Computed values

When the intermediate in the aqueous cleavage of the Ge-O bond of Ge(OH)3-OSiH3 (a cluster model of SiGe's oxide) by HF2⁻ (6 further explicit waters, etchant at 1 mol/L, associative path; at this point: adduct) is calculated with ωB97M-V/SMD//B3LYP-D4, the Ge-O Wiberg bond order (bond to the leaving group) is 0.51, the intrinsic atomic orbital charge on the central Ge is 1.76 e, the intrinsic atomic orbital charge on the leaving O is -0.98 e and the Ge-F Wiberg bond order (new bond) is 0.48.

When a free-standing ZrO2 slab (parent phase: monoclinic P21/c, orientation: (-111), cation layers: 6) (bare, doped with 1 Sn for Zr per 44 Å² cell, dopants in the second cation layer) is calculated with r2SCAN on r2SCAN+rVV10 geometries (remark: the same calculation in r2SCAN+rVV10 missed its lab check), the segregation energy from the film's middle (negative if favorable) is -0.056 eV per Sn.

We ran PBEsol on r2SCAN+rVV10 geometries on perovskite BaZrO3 with 2 Bi for Ba and 1 Ba vacancy in 8 formula units (lowest arrangement found, stress-free, space group P4mm, pseudocubic axes a ≤ b ≤ c) (remark: not checked against measurements) and found that its mean Born effective charge of Ba along a is 2.81 e, its mean Born effective charge of Ba along b is 2.81 e, its mean Born effective charge of Ba along c is 2.68 e, its mean Born effective charge of Bi along a is 4.41 e, its mean Born effective charge of Bi along b is 4.41 e and its mean Born effective charge of Bi along c is 2.67 e.

When gaseous InBr3(CO) (name: tribromo(carbonyl)indium) is calculated with G0W0@ωB97X-D3(BJ)//ωB97X-D3(BJ) (remark: not checked against measurements), the binding energy of occupied level 8 (counted from the highest, with levels of like energy grouped) is 21.1 eV, the binding energy of occupied level 9 (counted from the highest, with levels of like energy grouped) is 23.6 eV, the binding energy of occupied level 10 (counted from the highest, with levels of like energy grouped) is 24.1 eV, the binding energy of occupied level 11 (counted from the highest, with levels of like energy grouped) is 26.0 eV, the binding energy of occupied level 12 (counted from the highest, with levels of like energy grouped) is 26.1 eV and the binding energy of occupied level 13 (counted from the highest, with levels of like energy grouped) is 37.4 eV.

We ran rev-vdW-DF2 on the band of the umbrella of CH3 bonded to Si (3 modes per cell) at the reacting site after the step O-H* + SiMe3(NMe2) → O-SiMe3* + HNMe2 on hydroxylated bixbyite-type Y2O3(111) (3.1 bridging OH nm⁻²) (1.9 nm² cell) (remark: such values missed their lab check in r2SCAN+rVV10; the product may have lower forms) and found that its harmonic wavenumber (intensity-weighted mean) is 1227 cm-1.

We ran r2SCAN+rVV10 on the band of the bend of OH bonded to Si (one mode per cell) at the reacting site before the step O-H* + HfCl4 → O-HfCl3* + HCl on dehydrated a-SiO2 with 1.4 free OH groups per nm² and strained, exposed Si atoms (1.5 nm² cell) (remark: not checked against measurements; one small patch, and a learned potential made the glass) and found that its infrared intensity (per cell, field normal to the surface) is 54 km/mol.

We ran detailed balance with unit sticking on rev-vdW-DF2 on Al(N(CH3)2)2(acac) adsorbed on Al/Cu-terminated θ-CuAl2(101) (acac: acetylacetonate) (remark: this method missed its lab check on binding energies) and found that its log10 of the desorption rate constant in s⁻¹ (200 °C) is -1.7, its log10 of the desorption rate constant in s⁻¹ (300 °C) is 2.1 and its log10 of the desorption rate constant in s⁻¹ (400 °C) is 4.7.

We ran r2SCAN+rVV10 on Ba-substituted rocksalt CaO (2 Ba_Ca per 16-f.u. cell) (one quasi-random cell, stress-free, space group Fmmm, pseudocubic axes a ≤ b ≤ c) (remark: not checked against measurements) and found that its lattice constant a is 4.885 Å, its lattice constant b is 4.885 Å, its lattice constant c is 4.888 Å, its volume per formula unit is 29.16 Å³ and its largest deviation of a cell angle from 90° is 0.3 degrees.

When an ordered monolayer of the carboxylic acid C11H5F17O2 (R-COOH → RCOO* + ½ H2, R = 1H,1H,2H,2H-perfluorodecyl) on bare ZrN(100) (3.18 molecules per nm², 2 per cell) is calculated with optB88-vdW on rev-vdW-DF2 geometries (remark: this kind of calculation missed its lab check; such changes were mostly too negative; noisy by about 0.05 eV), the change in work function on coating is 1.19 eV.

When a neutral Te atom on Sb's site in clean GaSb(110) (1.58 nm² cell) is calculated with rev-vdW-DF2//r2SCAN+rVV10 (remark: r2SCAN+rVV10 missed its lab check; may include the trapping of the dopant's carrier), the segregation energy from the sixth atomic layer to the top atomic layer (negative if favourable) is -0.50 eV, the segregation energy from the sixth atomic layer to the second atomic layer (negative if favourable) is -0.13 eV, the segregation energy from the sixth atomic layer to the third atomic layer (negative if favourable) is 0.01 eV and the segregation energy from the sixth atomic layer to the fourth atomic layer (negative if favourable) is 0.02 eV.

We ran DFT (LDA) on polar orthorhombic (Pca21) Hf0.5Zr0.5O2 with Sr on 3.12% of the cation sites and compensating vacancies on 1.56% of the O sites ((001) film at -1% biaxial strain, one quasi-random Zr16Hf15SrO63 cell, uniform polarization reversal with the polar and spacer layers swapping roles) (remark: not checked against measurements) and found that its switching barrier is 56.4 meV per formula unit, its energy of the reversed state relative to the start, with the dopants left in place is 25.1 meV per formula unit and its spontaneous polarization (half the charge switched along c) is 54.3 μC/cm².

When gaseous Nb(NMe2)5 (name: pentakis(dimethylamido)niobium) is calculated with binary-encounter-Bethe (BEB) theory on G0W0 levels//ωB97X-D3(BJ) (remark: not checked against measurements), the total electron-impact ionization cross section at 50 eV is 49.3 Å², the total electron-impact ionization cross section at 70 eV is 51.7 Å², the total electron-impact ionization cross section at 100 eV is 49.9 Å², the total electron-impact ionization cross section at 200 eV is 39.3 Å², the total electron-impact ionization cross section at 500 eV is 22.9 Å² and the total electron-impact ionization cross section at 1000 eV is 13.8 Å².

When an O atom (bonded to 3 In at 2.01 to 2.14 Å) (the higher in coupling of 2 such) in amorphous In-Ga oxide (In:Ga = 3:1) (defect-free, quenched sample 7) is calculated with LAK on r2SCAN geometries (remark: such values missed their lab check; a learned potential made the glass), the quadrupole coupling C_Q of ¹⁷O is 4.71 MHz.

We ran r2SCAN+rVV10//rev-vdW-DF2 on the reaction HCHO* → HCO* + H* on Al/Ru-terminated RuAl(110) (remark: not checked against measurements; the slab's lower magnetic state isn't used) and found that its reaction energy (each species adsorbed separately) is -0.65 eV.

We ran ωB97M-V//ωB97X-D3(BJ) on gaseous Pt(CO)3(PMe3) (name: tricarbonyl(trimethylphosphine)platinum) (remark: not checked against measurements) and found that its vertical ionization energy is 7.70 eV, its adiabatic ionization energy is 7.09 eV, its adiabatic electron affinity (the anion is in loosely held pieces) is 0.28 eV and its anion vertical detachment energy (the anion is in loosely held pieces) is 1.45 eV.

We ran HSE06 ΔSCF on r2SCAN geometries on an O atom (neighbours Ga at 1.82 Å (which has 4 O), In at 2.16 Å (5 O), In at 2.19 Å (6 O); 3.47 Å from the defect) at an O vacancy with one H 2.3 Å away (charge +1; as H on metal; the missing O was bonded to 1 In, 1 Ga and 1 Zn; the metals nearest to the vacant site are In at 2.1 Å, Zn at 2.4 Å, Ga at 3.3 Å, In at 3.5 Å and Zn at 3.7 Å) in amorphous InGaZnO4 of low density (5.24 g/cm³) (remark: not checked against measurements; a learned potential made the glass; includes a lasting rearrangement of the glass; without the cell's charged background, about 0.2 eV higher per unit of positive charge) and found that its core-level O 1s binding-energy shift (relative to its element's mean in the defect-free film) is -0.35 eV.

We ran ωB97M-V//ωB97X-D3(BJ) on the reactant complex of the gas-phase insertion AlH(CH3)2 + GeH2 → AlH(GeH2CH3)(CH3) (singlet) (remark: not checked against measurements) and found that its enthalpy at 298 K relative to the separated reactants is -161.7 kJ/mol.

We ran DFT-HSE06 on Al on Ga's site next to Ca on Ga's site in wurtzite GaN (P63mc) (charge +1, spin 1, about C1 symmetry, nucleus: N with 3 Ga at 1.96 to 1.98 Å and 1 Ca at 2.26 Å, 3.84 Å from the atom with the most spin) and found that its isotropic ¹⁴N hyperfine coupling a is 13.4 MHz, its axial ¹⁴N hyperfine coupling b (A∥ = a + 2b) is 17.6 MHz, its quadrupole coupling eQVzz/h of ¹⁴N is 3.97 MHz, its field-gradient asymmetry η is 0.02, its net spin on the atom (in its Voronoi cell) is 0.747 electrons and its net s spin on the atom (in its PAW sphere) is 0.019 electrons.

When a nearest-neighbor In_Si–Te_Si pair in c-elemental silicon (charge 0, spin 1/2, about C3v symmetry, nucleus: Si with 3 Si at 2.33 to 2.34 Å and 1 Te at 2.61 Å, with the most spin, mean of 3 alike) is calculated with PBEsol on HSE06 geometries (remark: the cell is far too small for this state; the isotropic part lacks core polarization), the isotropic ²⁹Si hyperfine coupling a is -7.64 MHz and the axial ²⁹Si hyperfine coupling b (A∥ = a + 2b) is -6.82 MHz.

When Ir(CH2CHCH2)3 adsorbed on CH2CHCH2-precovered Ir(211) with 2.2 CH2CHCH2 per nm² (1.82 nm² cell) is calculated with r2SCAN+rVV10//rev-vdW-DF2 (remark: the same calculation in rev-vdW-DF2 missed its lab check on clean surfaces), the adsorption energy (negative if bound) is -3.33 eV and the change in adsorption energy from the clean surface (positive if weaker) is 2.98 eV.

We ran PBE0-D3(BJ)//ωB97X-D3(BJ) on the gas-phase protolysis SiBr2(OH)2 + H2O → SiBr(OH)3 + HBr (remark: the same calculation in ωB97M-V missed its lab check on activation energies; part of the path wasn't followed, so the barrier may be higher) and found that its activation enthalpy at 298 K (from separated reactants, singlet path) is 43.1 kJ/mol.

We ran LAK on r2SCAN geometries on an O atom (bonded to 1 In and 3 Zn; 3.72 Å from the defect) at interstitial H (charge +1; as a hydroxyl; nearest metals Zn at 2.4 Å, Zn at 2.4 Å, Zn at 2.5 Å, Zn at 2.8 Å and Zn at 2.8 Å) in amorphous In-Zn mixed oxide with a molar In-to-Zn ratio of 1:5 (remark: such values missed their lab check; a learned potential made the glass) and found that its quadrupole coupling C_Q of ¹⁷O is -1.63 MHz.

When the point defect Pt_Ga in zinc blende gallium monophosphide (charge +1, spin 1, about Cs symmetry, nucleus: P with 4 Ga at 2.35 to 2.36 Å, 5.96 Å from the atom with the most spin, mean of 2 alike) is calculated with r2SCAN on HSE06 geometries (remark: the ground state is unsure), the net spin on the atom (in its Voronoi cell) is 0.038 electrons.

We ran B2GP-PLYP-D3(BJ)//ωB97X-D3(BJ) on the gas-phase dissociative ionization e⁻ + NbCl5(SMe2) → NbCl4(SMe2) + Cl⁺ + 2 e⁻ (remark: not checked against measurements) and found that its thermochemical threshold energy at 0 K is 15.90 eV.